Computed values

CaNiGe (Pnma) by PBE -> density 5.20 g/cm³, energy above competing phases 16 meV/atom, cohesive energy 4.00 eV/atom, states at Fermi level 0.68 per eV per atom